Computed values

[r2SCAN+rVV10] Y4SnS2 (Cmcm, No. 63): C44 = 33.3 GPa, C55 = 47.5 GPa, C66 = 69.8 GPa